1. H2Cd2O2BrCl (space group P3m1), 2 + 2 superlattice: GGA-PBE m_e* 0.28 m_e
2. hexagonal In2AlGaO6 (space group P-6m2, hexagonal), (1,1) superlattice: GGA-PBEsol m_e* 0.23 m_e
3. HfSi2C3 (space group P63mc): TPSS m_e* 0.77 m_e
4. tetragonal Li2SrTa2O7 (space group I4/mmm, tetragonal): GGA-PBEsol m_e* 0.41 m_e
5. 4H-zinc(II) selenide: AM05 m_e* 0.10 m_e [observed: ZnSe (zincblende, F-43m): electron mass 0.14 m_e (300 K)]
6. orthorhombic CsO (cesium peroxide) (space group Immm, orthorhombic): GGA-PBEsol m_e* 0.56 m_e
7. tetragonal CsKAl2F8 (space group P-4m2, tetragonal), (1,1) superlattice: rSCAN m_e* 0.57 m_e
8. SnPbS2 (space group Pmn21), 2 + 2 superlattice: LDA m_e* 0.18 m_e
9. monoclinic MgZnSn2O6 (space group Pm, monoclinic), (1,1) superlattice: GGA-PBEsol m_e* 0.16 m_e
10. CaMg2Sb2 (space group P-3m1): WC m_e* 0.30 m_e
11. tetragonal Y2TaNbO8 (space group P-4m2, tetragonal), (1,1) superlattice: GGA-PBE m_e* 0.47 m_e
12. orthorhombic RbCaYTe3 (space group Cmcm, orthorhombic): GGA-PBE m_e* 0.86 m_e